DFT results

PBE0@PBE run on monoclinic Ga₂BP₃ (Pm), In_{Ga} (site 4 of 4), 1-in-8 replacement finished: computed largest energy gap near the Fermi level = 2.060 eV, computed electronic gap between occupied and empty levels = 2.060 eV
GGA-PBE run on monoclinic InScO₃ (C2/m) finished: unit-cell parameter a = 12.10 Å, b = 3.253 Å, c-axis lattice parameter = 6.902 Å, density = 5.283 g cm⁻³, avg. NN distance rNN = 2.070 Å, β (conventional cell) = 106.0 °
rSCAN run on ZnSiCS, thin film exposing the (112̄0) face, around 8 Å in thickness, indices relative to the ordered structure's axes, outermost S exchanged for Te finished: electron affinity (EA) = 3.9 eV
LDA run on trigonal ordered Mg₀.₅Zn₀.₅O (P3m1), Ga_{Zn} (site 3 of 3), Ga doping level: 11.1% finished: unit-cell parameter a = 3.231 Å, c-axis lattice parameter = 15.35 Å, ⟨dNN⟩ (dopant site, 4-fold coordination) = 1.878 Å, ΔV/V (per-atom volumes) = 0.832 %
MACE-MPA-0 (machine-learned potential) run on AgCrS2 (R3m), (11-20) surface, 3.5 Å film finished: surface energy σ = 0.4 J/m2
GGA-PBEsol run on trigonal InGa₂P₂As (P3m1), Ge_{P} (next to 3 Ga and 1 In), 1-in-8 replacement finished: unit-cell parameter a = 4.005 Å, c-axis lattice parameter = 9.895 Å, ⟨dNN⟩ (dopant site, 4-fold coordination) = 2.474 Å, ΔV/V (per-atom volumes) = 0.899 %
GGA-PBEsol run on cubic Al₄PN₃ (P4̄3m) finished: longitudinal sound velocity vl (polycrystalline) = 9.430 km s⁻¹, polycrystalline shear wave velocity = 5.245 km s⁻¹, Debye temperature from elastic constants = 747.0 K
GGA-PBEsol run on monoclinic Pb₂Sn₄Se₃Te₃ (P2/m), (110) surface plane, 11.3-Å-thick slab finished: electron affinity (EA) = 4.3 eV
MACE-MPA-0 (machine-learned potential) run on monoclinic V₂CoNiSi₈ (C2/m) finished: Voigt–Reuss–Hill shear modulus = 59.74 GPa, E_Hill = 152.1 GPa, largest normal-mode wavenumber at the simulation cell's Brillouin-zone center = 380.3 cm-1, νH = 0.273, longitudinal sound velocity vl (polycrystalline) = 6.608 km s⁻¹, polycrystalline shear wave velocity = 3.693 km s⁻¹
LDA run on trigonal ordered In₀.₅Ga₀.₅N (P3m1), Gaᵢ[0], 36-site supercell, all Δμ = 0 relative to the elemental phases (remark: doubtful: it includes the strain energy of another functional's geometry) finished: energy of formation = 5.0 eV
HSE run on orthorhombic ScGaAlN₃ (Imm2), V_{Ga}[0], supercell of 30 atoms (remark: doubtful: the moment doesn't fit the electron count, so bands are partly filled on this k-mesh) finished: computed largest energy gap near the Fermi level = 2.159 eV, computed electronic gap between occupied and empty levels = 0.000 eV, M_tot per cell = 2.494 μ_B, maximum spin magnetic moment on a single atom = 0.393 μ_B
MACE-MPA-0 (machine-learned potential) run on MgCd4STe4 (Cm) finished: E_form = -0.6 eV/atom
HSE06@PBE run on trigonal ordered Ga₀.₅Al₀.₅As (P3m1), (112̄0) surface plane, 16.0-Å-thick slab finished: computed min. direct gap = 1.908 eV
PBE+D3(BJ) run on Sb2S3 (C2/m), sheet, 1 layer finished: avg. NN distance rNN = 2.503 Å, geometric thickness (center to center of the outermost atoms) = 6.651 Å, unit-cell parameter a = 3.785 Å, b = 13.95 Å
LDA run on B2 cobalt aluminide (Pm3̄m), (110) surface plane, 5.9-Å-thick slab finished: WF = 5.1 eV
WC run on zinc blende Si₀.₅Ge₀.₅ (F4̄3m), (110) surface plane, H-terminated 6.0 Å slab finished: valence band maximum below the vacuum level = 4.7 eV